When interstitial H near the interface of Al2O3 on Si(001) (1.0 Å into the amorphous Al2O3 from interface 2, the lower (001) face of Si against Al2O3, bonded to 1 O at charge +1, bonded to 1 Si at charge -1) is calculated with HISS (remark: one site in one model; shallow levels aren't counted; its depth differs with its charge), the stable charge state q for E_F = E_V (Si) is 1 e and the stable charge state at the Si CBM is -1 e. We ran r2SCAN+rVV10 on polar orthorhombic HfO2 (space group 29) with cation-site Er at 6.25% and compensating O vacancies on 1.56% of the O sublattice (clamped to the polar phase's (111) plane at +2% biaxial strain, in its own lowest orientation, one quasi-random Hf30Er2O63 cell) and found that its effective number of nearest neighbors of Er is 6.3, its average bond length l_av of Er is 2.262 Å, its effective number of nearest neighbors of Hf is 6.6, its average bond length l_av of Hf is 2.138 Å, its effective number of nearest neighbors of O is 3.4 and its average bond length l_av of O is 2.143 Å. We ran HSE06 on the N-N pair (NO–NO) in ordered Hf0.5Zr0.5O2 [Pc, no. 7] (polar orthorhombic phase, Hf and Zr in alternate (001) planes, charge +3, spin 1/2, on the O site with 2 Hf and 1 Zr at a mean 2.11 Å and the O site with 2 Hf and 2 Zr at a mean 2.19 Å, about C1 symmetry, nucleus: Zr with 5 O at 1.97 to 2.20 Å and 2 N at 2.26 to 2.42 Å, 2.42 Å from the atom with the most spin) and found that its ⁹¹Zr nuclear quadrupole coupling constant (NQCC) is -58.0 MHz, its EFG asymmetry parameter η is 0.56, its integrated spin magnetization in the atom's Voronoi volume is 0.058 electrons, its net s-electron spin within the atom's projector augmented-wave sphere is 0.003 electrons, its local p-channel spin population (PAW-sphere projection) is 0.003 electrons and its d-orbital spin population in the atom's PAW sphere is 0.035 electrons. When the aqueous conversion of [Mn(C3H3O4)(H2O)4]⁺ (octahedral, sextet, ligand bound by 2 carboxyl O, protonated at carboxyl O) to [Mn(C3H3O4)(H2O)5]⁺ (octahedral, sextet, ligand bound by 1 carboxyl O, protonated at carboxyl O) (balanced by liquid water; ligand, in any protonation state: malonate) is calculated with r2SCAN-D4/SMD//B3LYP-D4 with no outer waters (remark: not checked against measurements), the change in standard Gibbs free energy at 25 °C is 0.1 kJ mol⁻¹.